oxygen interstitial (O_i) in amorphous Ga-Zn oxide with Ga:Zn = 1:5 by HISS (remark: a learned potential made the glass; not checked against measurements; it may sooner change its charge at some sites; a lower hop is often missed) -> standard deviation over sites of the lowest single-hop barrier (charge -2, the spare oxide ion moves on) 0.33 eV
4H-silicon carbide (space group P6_3mc), V_Si-O_i complex, hexagonal Si site, spin moment 0 μB in charge state 0 and 1 μB in charge state -1 by DD-r2SCAN (remark: the same atoms are lower as another defect; the spin is unsure; may be a broken-symmetry spin state) -> configuration coordinate displacement ΔQ for the 0/-1 transition 1.60 amu^½ Å, ΔR_max between charge states 0 and -1 0.33 angstrom
bilayer of a-HfO2 on top of a-InGa3Zn2O8, Hf atom (bonded to 6 O at 2.04 to 2.21 Å; 4.6 Å from the defect's centre; 0.1 Å into the amorphous InGa3Zn2O8 from the interface) at an O vacancy with added N (charge +5; 0.3 Å into the amorphous InGa3Zn2O8 from the interface) in a stack by PBEsol ΔSCF on HSE06 geometries (remark: atoms' shifts narrowly missed their lab check; one small model of the interface; includes a wider rearrangement of the stack; atoms move off their sites; the frozen core made Hf's shifts 21% too large in test molecules; includes this model's interface dipole) -> ΔBE(Hf 4f) vs. the interior mean of defect-free amorphous HfO2 0.54 eV, Hf 4f core-level shift in the initial-state approximation, relative to the average for atoms inside the amorphous HfO2 in the absence of the defect 0.56 eV, Hf 4f binding energy shift arising from final-state effects, relative to the average line inside the amorphous HfO2 in the absence of the defect -0.02 eV
a regular Si atom (as a self-trapping site) near the interface of amorphous SiO2 on amorphous InGaZnO4, 0.1 Å into the amorphous InGaZnO4 from interface 2, at a site bonded to 4 O, Fermi level at the VBM of amorphous InGaZnO4 by hybrid DFT (HSE06) (remark: one site in one model; not checked against measurements) -> formation energy for charge 0 with the neutral as-built site as zero 0.00 eV
Ru(EtCp)2 adsorbed on aminated monoclinic HfO2(001), with 3.8 bridging NH2 and 3.8 bridging OH per nm², coverage 0.95 per nm², intact by r2SCAN+rVV10 (remark: the surface is metastable, as it has a lower form) -> adsorbate net charge from Bader analysis -0.01 e, shift in the local vacuum level above the surface upon adsorption -0.06 eV
amorphous Ga-Zn-O with Ga:Zn = 5:1, Ga atom (bonded to 4 O; 3.83 Å from the defect) at an O vacancy with one H 2.2 Å away (charge -1; as H on metal; the missing O was bonded to 2 Ga and 1 Zn; the metals nearest to the vacant site are Ga at 1.6 Å, Ga at 1.7 Å, Zn at 2.4 Å, Ga at 3.0 Å and Ga at 3.1 Å) by HSE06 on r2SCAN geometries (remark: such values missed their lab check; a learned potential made the glass; metals trap two of the electrons) -> C_Q (e²qQ/h) of ⁷¹Ga 16.9 MHz
shorted MIM capacitor with a wurtzite AlN(0001) dielectric and Pt(111) electrodes, 8 cation planes thick, fcc Pt strained to fit the film, abrupt single-domain model, with 1/3 N removed and 1/3 O added for each outermost cation at its top interface, polarized away from the top interface, planes counted from the interface that the polarization points away from by r2SCAN+rVV10 (remark: not checked against measurements; an electrode reconstructed) -> out-of-plane polar cation–anion displacement in cation layer 8 0.63 angstrom
HfO2/SiO2 (IL)/Si(001), Si atom (bonded to 4 O at 1.58 to 1.85 Å; 3.1 Å from the defect's centre; 2.2 Å into the amorphous SiO2 from the Si/SiO2 interface at the channel's lower face) at an O vacancy (charge +2; 2.6 Å into the amorphous SiO2 from the SiO2/HfO2 interface nearest the channel's lower face) in a stack by hybrid DFT (HSE06) (remark: one small model of the interface; includes a wider rearrangement of the stack; atoms move off their sites) -> IAO atomic charge of silicon in the electronic ground state 1.78 e
ordered Ga0.25Al0.75P (space group P-43m), Cl_P center, ordered phase of the alloy by DFT (r2SCAN) -> N_unpaired (q = +2) 0.0, N_unpaired (q = +1) 1, N_unpaired (q = 0) 0.0, local magnetic moment on the Cl atom in charge state +1, within its PAW sphere 0.01 Bohr magnetons
HfOF2 in amorphous form, ligand transfer F* + Sn(acac)2 → acac* + SnF(acac), which hands acac to a top Hf atom (originally bonded to 6 F), 1.39 nm² surface cell by transition-state theory on ωB97M-V//r2SCAN+rVV10 (remark: r2SCAN+rVV10 missed its lab check on barriers; a lower path may exist; one site of one small amorphous model; the products lie above the transition state) -> log10(k/s⁻¹) from the adsorbed state at 150 °C 10.3, log10(k/s⁻¹) from the adsorbed state at 250 °C 10.7, log10(k/s⁻¹) from the adsorbed state at 350 °C 11.0
hydroxylated (101) face of α-cristobalite SiO2 with 4.9 OH nm⁻² present as single silanols, band of the antisymmetric Si-C stretch of CH3 bonded to Si (mixed with the rock of CH3 bonded to Si; one mode per cell) at the reacting site before the step O-SiMe3* + InMe3 → O-InMe2* + SiMe4 (earlier: SiMe3(NMe2) binds at O-H and loses NMe2 as HNMe2), cell area 1.6 nm² by rev-vdW-DF2 (remark: such values missed their lab check in r2SCAN+rVV10; less sure, as it couples to atoms that were held) -> ω_harm 678 cm^-1
titanium silicon carbide (Ti3SiC2) (space group P6_3/mmc), Os_Si center by optB86b-vdW on r2SCAN geometries (remark: not checked against measurements) -> heat of solution of osmium (references: bulk Os and bulk Si) 1.51 eV
silicon-I, Zn_Si-Cr_i complex, total magnetic moment 4 μB for q = 0 and 5 μB for q = -1 by HISS (remark: such values missed their lab check) -> Franck–Condon relaxation energy in charge state 0 after a vertical transition from charge state -1 0.10 eV, SHR in charge state 0, from the geometry of charge state -1 4.7, energy of the effective phonon mode at charge 0, 1D configuration coordinate for the 0/-1 transition 21 meV, Franck–Condon relaxation energy in charge state -1 after a vertical transition from charge state 0 0.10 eV, SHR in charge state -1, from the geometry of charge state 0 4.7, energy of the effective phonon mode at charge -1, 1D configuration coordinate for the 0/-1 transition 21 meV
an O vacancy near the interface of amorphous SiO2 on β-Ga2O3(010), 0.4 Å into the amorphous SiO2 from interface 1, at a site bonded to 2 Ga + 1 Si by hybrid DFT (HSE06) (remark: one site in one model; not converged with the cell's size; this method missed its lab check; includes rebonding) -> configuration coordinate displacement ΔQ for the +2/0 transition 18.5 amu^½ Å
cyclo[CH2CH2CHCHCH] on ZrSi2(021), Si-terminated, axes c < a < b by rev-vdW-DF2 (remark: this method missed its lab check) -> ΔEf [CH4(g)/H2(g) reference] 4.09 eV
initially bare tetragonal SrTiO3(001), SrO-ended, after adsorbing 5.0 HBr per nm², 1.21 nm² cell by r2SCAN+rVV10 (remark: a rebuilt layer, which a real surface needn't reach; from a provisional projection) -> mean pre-modification ICOHP of the unbroken back bonds to O for a lifted surface Sr atom that binds 4 added Br -0.74 eV, mean post-modification ICOHP of the unbroken back bonds to oxygen for a lifted surface strontium atom bonded to 4 of the added bromine atoms -1.13 eV